With r2SCAN+rVV10, we obtain for orthorhombic ZrPtGe(100)/fcc copper(100), lattice match 3 a separation work of 3.27 J/m2, a minimum interfacial distance of 2.36 angstrom and a work function of ZrPtGe minus that of Cu of -0.970 eV. With r2SCAN+rVV10, we obtain for P63/mmc MnSb(10-11) on P63/mmc Ru(10-10) a separation work of 3.34 J/m2, a minimum interfacial distance of 2.34 angstrom and a work function of MnSb minus that of Ru of -1.30 eV.